1. ordered Sc$_{0.25}$Al$_{0.75}$N [Cm]: DFT (r2SCAN) atomic volume 11.3 Å^3/atom
2. Mn$_{5}$ZnGa$_{4}$ [P4/mmm]: DFT (r2SCAN) atomic volume 14.1 Å^3/atom